{"compound": "substrate-free HfO2 film 5 cation layers thick, cut parallel to the (-111) plane of the monoclinic P21/c crystal", "system": "adsorbate density 3 NH3/44 Å² on each face", "method": "r²SCAN+rVV10", "remark": "not checked against measurements", "mean bond length of O bound to 4 cations (at the surface) [Å]": 2.17, "mean Bader charge of O bound to 4 cations (at the surface) [e]": -1.35, "mean bond length of OH bound to 1 cation (at the surface) [Å]": 2.13, "mean Bader charge of OH bound to 1 cation (at the surface) [e]": -0.72}
{"compound": "underdense amorphous InGaZnO4 of density 5.24 g/cm³", "system": "O atom (bonded to 1 In, 1 Ga and 1 Zn; 3.40 Å from the defect) at an O vacancy (charge 0; the missing O was bonded to 2 In and 1 Zn; nearest metals In at 1.8 Å, Zn at 2.1 Å, In at 2.5 Å, Ga at 3.1 Å and Ga at 3.6 Å)", "method": "HSE06 on r²SCAN geometries", "remark": "such values missed their lab check; a learned potential made the glass", "quadrupole coupling C_Q of ¹⁷O [MHz]": -4.16}
{"compound": "amorphous ternary In-Sn-O oxide, In:Sn = 5:1 by atom count", "method": "DFT (r2SCAN)", "remark": "a learned potential made the glass; not checked against measurements; sensitive to soft modes", "ionic part of the static dielectric constant": 12.9}
{"compound": "gas-phase dissociative electron attachment e⁻ + Ru(allyl)I(CO) → RuI(CO)⁻ + allyl", "method": "ωB97M-V//ωB97X-D3(BJ)", "remark": "not checked against measurements", "thermochemical threshold energy at 0 K [eV]": 0.58}
{"compound": "gas-phase ion-pair dissociation e⁻ + CH3I → CH3⁺ + I⁻ + e⁻", "method": "PBE0-D3(BJ)//ωB97X-D3(BJ)", "remark": "not checked against measurements", "thermochemical threshold energy at 0 K [eV]": 9.40}
{"compound": "a-SiO2 slab with 4.1 surface OH per nm²", "system": "reaction O-H* + HfCp(NMe2)3 → O-Hf(C5H5)(NMe2)2* + HNMe2 (HfCp(NMe2)3 = (cyclopentadienyl)tris(dimethylamido)hafnium) at a full inhibitor layer of 2,2,6,6-tetramethyl-3,5-heptanedione (enol) (bound by Hthd + OH* → C11H19O2* + H2O; 1.4 per nm²), less one molecule per cell,, supercell area 1.45 nm², p_gas = 10 Pa", "method": "transition-state theory on ωB97M-V//r²SCAN+rVV10", "remark": "not checked against measurements; from a constrained structure, not a true saddle; one patch of a glass that a learned potential made; the slab has a lower form; with estimated vibrations", "log10 of the net rate per site in s⁻¹, ignoring competing reactions (150 °C)": 4.1, "log10 of the net rate per site in s⁻¹, ignoring competing reactions (250 °C)": 3.8, "log10 of the net rate per site in s⁻¹, ignoring competing reactions (350 °C)": 2.7}
{"compound": "Si2Cl6 precursor or reactant on an unpassivated monoclinic ZrO2(-111) surface", "system": "adsorbed without dissociation, 0.75/nm²", "method": "r²SCAN+rVV10", "remark": "at best metastable, as a reacted form is lower in r2SCAN+rVV10", "net Bader charge on the adsorbate [e]": 0.05, "vacuum level shift on adsorption [eV]": 0.78}
{"compound": "Al-site Sn at the symmetric tilt grain boundary with (101) boundary plane and [010] tilt axis in θ-CuAl2", "system": "one segregated atom for every 0.92 nm² of boundary", "method": "RPBE", "remark": "not checked against measurements; a lower structure of the clean boundary exists", "segregation energy from a substitutional site in bulk CuAl2 (negative if bound) (most stable site) [eV]": -0.33}
{"compound": "the aqueous cleavage of the Si-H bond of SiH(SiH3)2-H (a cluster model of silicon) by OH⁻ with N(CH3)4⁺", "system": "3 further explicit waters, etchant at 1 mol/L, its parts already together, associative path", "method": "PBE0-D3(BJ)/SMD//B3LYP-D4", "remark": "this method missed its lab check", "Gibbs energy of the reactant complex relative to the separated reactants (25 °C) [kJ/mol]": 22.7, "Gibbs energy of the first transition state relative to the separated reactants (Si-O forms, 25 °C) [kJ/mol]": 50.8, "Gibbs energy of the first intermediate relative to the separated reactants (adduct, 25 °C) [kJ/mol]": 33.4, "Gibbs energy of the second intermediate relative to the separated reactants (with the bond broken and a new group on the center, 25 °C) [kJ/mol]": 48.4, "Gibbs energy of the product complex relative to the separated reactants (25 °C) [kJ/mol]": -45.5}
{"compound": "Al-doped HfO2/SiO2 dielectric stack on the (001) surface of silicon", "system": "Hf atom (bonded to 7 O at 2.09 to 2.34 Å; 4.9 Å into the amorphous HfO2 from the SiO2/HfO2 interface nearest the channel's upper face) in a stack", "method": "HSE06 ΔSCF", "remark": "atoms' shifts narrowly missed their lab check; one small model of the interface; a final state kept from drawing electrons into an empty level; the frozen core made Hf's shifts 21% too large in test molecules", "core-level Hf 4f binding-energy shift (relative to the mean line inside the amorphous HfO2) [eV]": 0.06}
{"compound": "amorphous In-Ga-Zn oxide (In:Ga:Zn = 1:4:1)", "system": "Ga atom (neighbours O at 1.84, 1.85 and 1.85 Å; H at 1.54 Å; nearest metal Zn at 2.90 Å; 1.54 Å from the defect) at an O vacancy holding one H (charge -1; as H on metal; the missing O was bonded to 1 In and 2 Ga; nearest metals Ga at 1.5 Å, In at 1.6 Å, Ga at 2.3 Å, Ga at 3.3 Å and Zn at 3.6 Å)", "method": "HSE06 ΔSCF on r²SCAN geometries", "remark": "not checked against measurements; a learned potential made the glass; metals trap two of the electrons, and in HSE06 such forms are almost never as stable as charge +1; without the cell's charged background, about 0.2 eV higher per unit of positive charge", "core-level Ga 2p binding-energy shift (relative to its element's mean in the defect-free film) [eV]": -0.37}
{"compound": "BC(a) → B(a) + C(a) bond-breaking step on the Rh(111) slab", "method": "optB88-vdW//rev-vdW-DF2", "remark": "not checked against measurements", "reaction energy (each species adsorbed separately) [eV]": -0.28}
{"compound": "indium-doped GaN, hexagonal BN-like polymorph with planarity enforced, 50% cation-site doping", "system": "cell and ions relaxed to zero stress, single Ga24In24N48 SQS cell", "method": "HSE06 on r²SCAN+rVV10 geometries", "remark": "not checked against measurements", "highest filled level relative to the wurtzite phase's (aligned at the anions) [eV]": 0.06, "lowest empty level relative to the wurtzite phase's (aligned at the anions) [eV]": 0.01}
{"compound": "Cl-covered Si(001)-2×1", "system": "reaction SiCl2(g) + Cl* → SiCl3* (insertion in a surface bond) at a surface Ge atom next to Ge, 2.36 nm² cell", "method": "transition-state theory on HSE06-D3(BJ)//r²SCAN+rVV10", "remark": "not checked against measurements", "log10 of the rate constant of crossing the barrier in s⁻¹ (from the adsorbed state, 800 °C)": 10.8, "log10 of the rate constant of crossing the barrier in s⁻¹ (from the adsorbed state, 1000 °C)": 10.9}
{"compound": "clean RuAl(110)", "system": "surface Ru atom (bonded to H, 6 Al and 4 Ru; 0.1 Å above the adsorbate-free surface's top heavy atom) beside reacted SiH(NMe2)3 (split into C6H18N3Si (on Ru) and H (on Ru)), surface coverage 1.00 nm⁻²", "method": "PBEsol ΔSCF on r²SCAN+rVV10 geometries", "remark": "its lab check passed, but had no case like this; its calibration, in a metal, may not carry over; other products may be lower", "core-level Ru 3d5/2 binding energy (from the Fermi level, calibrated to one measured line) [eV]": 278.59}
{"compound": "Au adatom on Au(111), 1.5% biaxial compression", "method": "r²SCAN+rVV10", "distance to the nearest Au atom (at the easiest hop's saddle) [Å]": 2.64, "height above the clean surface's outermost atom (at the easiest hop's saddle) [Å]": 2.03, "Bader charge (at the easiest hop's saddle) [e]": -0.08, "magnitude of its Hirshfeld spin moment (at the easiest hop's saddle) [μB]": 0.00}
{"compound": "clean Mo(110) surface", "system": "N atom (in C10H24MoN3; bonded to 2 C and Mo) of reacted Mo(NtBu)2(NMe2)2 (split into C10H24MoN3 (on Mo) and C2H6N (on Mo)), surface coverage 0.65 nm⁻²", "method": "RPBE ΔSCF on r²SCAN+rVV10 geometries", "remark": "not checked against measurements; other products may be lower", "core-level N 1s binding-energy shift (relative to N bonded to 2 C and Mo in gaseous Mo(NtBu)2(NMe2)2, after adding the adsorbate-free surface's work function) [eV]": -0.54}
{"compound": "CHCHCHCHCCHC + O → CCHCHCHCCHC + OH reaction with all species adsorbed on Ir(111)", "method": "harmonic transition-state theory on optB88-vdW//rev-vdW-DF2", "remark": "the same calculation in rev-vdW-DF2 missed its lab check on barriers", "log10 of the forward rate constant in s⁻¹ (200 °C, per site at unit coverages)": -2.2, "log10 of the forward rate constant in s⁻¹ (300 °C, per site at unit coverages)": 0.5, "log10 of the forward rate constant in s⁻¹ (400 °C, per site at unit coverages)": 2.5, "log10 of the backward rate constant in s⁻¹ (300 °C, per site at unit coverages)": 1.7}
{"compound": "amorphous InGaZnO_x (In/Ga/Zn molar ratio 4/1/1)", "system": "O atom (neighbours In at 2.06 Å (which has 4 O), Ga at 2.14 Å (5 O), In at 2.19 Å (5 O), Zn at 2.28 Å (5 O); 2.59 Å from the defect) at an O vacancy (charge +2; the missing O was bonded to 3 In and 1 Ga; nearest metals In at 2.2 Å, In at 2.4 Å, Ga at 2.6 Å, In at 2.8 Å and In at 3.8 Å), 1 eV line broadening, absolute energy scale set by the measured peak of ZnO", "method": "LAK with a full core hole on r²SCAN geometries", "remark": "not checked against measurements; a learned potential made the glass", "peak cross-section of the O K-edge absorption (1st of 5 peaks) [Mb]": 0.44, "peak cross-section of the O K-edge absorption (2nd of 5 peaks) [Mb]": 0.69, "peak cross-section of the O K-edge absorption (3rd of 5 peaks) [Mb]": 0.74, "peak cross-section of the O K-edge absorption (4th of 5 peaks) [Mb]": 0.64, "peak cross-section of the O K-edge absorption (5th of 5 peaks) [Mb]": 0.43}
{"compound": "gas-phase reaction ZrBr4 → ZrBr3 + Br", "method": "a collision-limit estimate on ωB97M-V//PBE0-D3(BJ)", "remark": "not checked against measurements", "log10 of an upper bound on the high-pressure rate constant in s⁻¹ (200 °C)": -25.7, "log10 of an upper bound on the high-pressure rate constant in s⁻¹ (300 °C)": -18.2, "log10 of an upper bound on the high-pressure rate constant in s⁻¹ (400 °C)": -12.9}
{"compound": "wurtzite gallium nitride", "system": "pair made of a missing N atom and Ga-site Fe, q = +1, S = 5/2, approximate Cs symmetry", "method": "r²SCAN on HSE06 geometries", "net spin on all the Fe atoms [electrons]": 3.92, "net spin on all the Ga atoms [electrons]": 0.28, "net spin on all the N atoms [electrons]": 0.81}
{"compound": "amorphous In-Ga-Zn oxide (In:Ga:Zn = 2:1:2)", "system": "O atom (bonded to 2 In and 2 Zn; 3.11 Å from the defect) at interstitial H (charge -1; as a hydroxyl; nearest metals Zn at 2.4 Å, Zn at 2.4 Å, Zn at 2.6 Å, In at 2.9 Å and In at 3.0 Å)", "method": "LAK on r²SCAN geometries", "remark": "such values missed their lab check; a learned potential made the glass; it may ionize in a larger cell; metals trap two of the electrons, and in HSE06 such forms are almost never as stable as charge +1; includes a lasting rearrangement of the glass; the sign means little, as η is near 1", "quadrupole coupling C_Q of ¹⁷O [MHz]": 2.77}
{"compound": "single gas-phase pair of neutral N and Ti atoms", "system": "ΔE = E_pair − ΣE_atom, lowest electronic state identified", "method": "scalar-relativistic CCSD(T)", "remark": "not checked against measurements", "interaction energy (0.35 Å apart) [eV]": 964.3, "interaction energy (0.4 Å apart) [eV]": 699.2, "interaction energy (0.45 Å apart) [eV]": 520.4, "interaction energy (0.5 Å apart) [eV]": 388.6, "interaction energy (0.6 Å apart) [eV]": 212.5, "interaction energy (0.7 Å apart) [eV]": 115.7}
{"compound": "W", "space_group": "Im-3m", "system": "interstitial H, most stable site, H next to 4 W, H taken from H2 gas", "method": "RPBE on rescaled r²SCAN geometries", "solution energy (without zero-point energy) [eV]": 1.05, "solution energy (with zero-point energy from r2SCAN) [eV]": 1.18}